compound & symmetry & case & method & remark & result & expt. \\
\hline
MgZnO$_2$ & R3m, #160 & - & HSE06@PBE & - & theoretical largest E$_g$ near the Fermi energy 3.479 eV; theoretical energy gap between occupied and unoccupied states 3.479 eV & Mg0.5Zn0.5O (alloy): band gap 4.5 eV (film, metastable solid solution) \\
GeBi$_2$Te$_4$ & R$\bar{3}$m, #166 & 2D sheet, 2L & LDA & - & CBM depth below vacuum 4.42 eV & - \\
PdSe$_2$ (palladium diselenide) & Pbca, #61 & bismuth-for-selenium substitution, 1/16 substitution & r²SCAN+rVV10 & - & mean density of states in a window of roughly ±0.4 eV centred on E$_F$ 0.519 states/eV per atom & - \\
Ti2NCl & P-3m1 & (10-10) surface, 7.9 Å film & PBEsol & - & avg. NN distance r$_{NN}$ 2.136 Å; slab thickness between the outermost nuclei 10.07 Å; closest atom–atom distance 2.019 Å & - \\
MgZnSi$_2$O$_6$ & R3, #146 & - & revPBE+D3 & - & harmonic average of the effective mass of holes over crystal directions 2.946 mₑ; excess enthalpy over a mechanical mixture of R32 ZnSiO$_3$ and R32 MgSiO$_3$ -10.20 meV/atom & - \\
Ni3Sn4 & C2/m & (001) surface, 15.0 Å film & PBEsol & - & mean density of states in a window of roughly ±0.2 eV centred on E$_F$ 0.558 states/eV per atom & - \\
MgZn5Se6 & Pmm2 & neutral Zn vacancy (site 1 of 3), 24-atom cell & PBEsol & doubtful & cell spin magnetic moment 0.447 μ_B; highest spin magnetic moment among all atomic sites 0.094 μ_B & - \\
Cd$_4$HgTe$_5$ & Imm2, #44 & - & PET-OMat-S (machine-learned potential) & - & average volume per atom 36.5 Å³ per atom & - \\
InAlPAs & P3m1, #156 & - & PBEsol & - & lattice parameter a 4.077 Å; c 6.691 Å; mass per unit volume 4.272 g/cm^3; avg. NN distance r$_{NN}$ 2.436 Å; closest atom–atom distance 2.370 Å & - \\
Be4TeSe3 & P-43m & - & PBE+D3(BJ)+SOC & - & excess enthalpy over a mechanical mixture of F$\bar{4}$3m BeTe and F$\bar{4}$3m BeSe 27.92 meV/atom & - \\
WMoO6 & Amm2 & V substituting for Mo, 1 in 4 & PBE & - & lattice parameter a 7.459 Å; lattice parameter b 5.517 Å; c 5.566 Å; doped-site bond distance d$_{avg}$, averaged over the 4 nearest neighbours 1.783 Å; ΔV/V (per-atom volumes) -1.190 % & - \\
BaCaSi$_4$ & C222$_1$, #20 & (110) slab, film 13.0 angstroms in thickness & PBE & - & E$_{vac}$ − E$_F$ 2.35 eV & - \\
NaLaTi$_2$O$_6$ (sodium lanthanum titanate) & I$\bar{4}$2m, #121 & niobium-for-titanium substitution, 25% Nb doping & PBEsol & doubtful & cell spin magnetic moment 0.228 μ_B; highest spin magnetic moment among all atomic sites 0.053 μ_B & - \\
B1 zirconium(III) nitride & - & neutral vacancy on the zirconium sublattice, 32-site supercell & optB86b-vdW & - & mean density of states in a window of roughly ±0.4 eV centred on E$_F$ 0.329 states/eV per atom & - \\
Sc$_2$In$_2$GaN$_5$ & R3m, #160 & neutral antisite gallium on the indium sublattice (site 2 of 2), 30 atoms per supercell, pure elements as reference & MACE-MPA-0 (machine-learned potential) & - & E$_{form}$ -0.41 eV & - \\
ZrSnS$_2$Se$_2$ & P2/m, #10 & 2D sheet, 2L & PBE+D3(BJ) & - & mean density of states in a window of roughly ±0.2 eV centred on E$_F$ 0.166 states/eV per atom & - \\
Cu$_2$WS$_2$Se$_2$ & Fmm2, #42 & - & LDA & doubtful: it includes the strain energy of another functional's geometry & formation energy from the elements -0.39 eV per atom & - \\
PbGeTi$_2$O$_6$ & I4mm, #107 & - & r2SCAN & - & average volume per atom 13.1 Å³ per atom & - \\
CdHgTe$_2$ & P3m1, #156 & - & Stillinger-Weber (force field) & - & average volume per atom 33.8 Å³ per atom & - \\
ScAlN$_2$ & P3m1, #156 & germanium-for-nitrogen substitution (next to 3 Al and 1 Sc), 1/18 substitution & r²SCANh & - & theoretical energy gap between occupied and unoccupied states 1.327 eV; cell spin magnetic moment 1 μ_B; highest spin magnetic moment among all atomic sites 0.204 μ_B & - \\
MgHfN$_2$ & I$\bar{4}$2d, #122 & (110) slab, film 6.9 angstroms in thickness & HSE06@PBE & - & CBM depth below vacuum 2.37 eV & - \\
In$_2$CS & R3m, #160 & (11$\bar{2}$0) slab, film 3.8 angstroms in thickness & LDA & doubtful: it includes the strain energy of another functional's geometry & specific surface energy 0.81 J/m2 & - \\
TlSe-type thallium indium selenide & - & (101) slab, film 7.8 angstroms in thickness & HSE06@PBE & - & CBM depth below vacuum 3.40 eV & - \\
beta-manganese(IV) oxide & - & neutral vacancy on the oxygen sublattice, 24-site supercell & HSE06 & - & cell spin magnetic moment 0.000 μ_B; highest spin magnetic moment among all atomic sites 3.091 μ_B & - \\